Computed values

Crystal	Space group	System	Method	Remark	Result
(10-11) PdRh surface	P-3m1	9.1 Å slab	r²SCAN	-	mean distance to the nearest neighbour 2.624 Å; distance between the film's outermost nuclei 8.850 Å; shortest distance between two atoms 2.571 Å
(10-11) SrAs2O6 surface	P63/mcm	5.9 Å slab	HSE06	-	electron affinity 3.2 eV
Pd5Ti3	P4/mmm	Ti-site Ir (next to 9 Pd and 5 Ti), 1-in-12 replacement	r²SCAN	-	density of states within about 0.4 eV of the Fermi level 0.628 states/eV per atom
MnFeGa12	Amm2	-	PBEsol	-	density of states within about 0.4 eV of the Fermi level 0.379 states/eV per atom
(100) ZnNbTi2 surface	I4/mmm	5.9 Å slab	HSE06	-	density of states within about 0.2 eV of the Fermi level 0.666 states/eV per atom
Mo6PtGa	Pm-3	neutral Ga vacancy, 32-atom cell, from the pure elements	HSE06	doubtful: it includes the strain energy of another functional's geometry	formation energy 4.3 eV
(100) RuSmGe surface	P4/nmm	6.4 Å slab	PBEsol	-	surface energy 1.4 J/m²
Al2Ga2B3P7	Cm	neutral P-on-B antisite (site 3 of 3), supercell of 42 atoms	HSE06	-	net spin moment of the cell 0.000 μB; largest spin moment on one atom 0.000 μB